Simulation summary

S at the coincidence interface of Ir(111) with TiN(001), one solute atom per 1.02 nm², matched at 16:11 surface cells, rotated by 4.3°, TiN strained by 3.6% and 0.3% by r2SCAN (remark: not checked against measurements; an idealized interface, with no sites tried inside the TiN) → surface segregation energy E_seg^surf relative to substitution in bulk Ir, solute on the TiN fracture surface (negative if bound) -3.40 eV
S at the fcc Ir Σ5 (210)[001] symmetric tilt GB, one solute per 0.83 nm² of boundary area by r2SCAN (remark: not checked against measurements; the fracture surfaces are metastable) → segregation energy to the free surface, referenced to a substitutional solute in bulk Ir, most favourable site on either fracture surface (negative favours segregation) -5.59 eV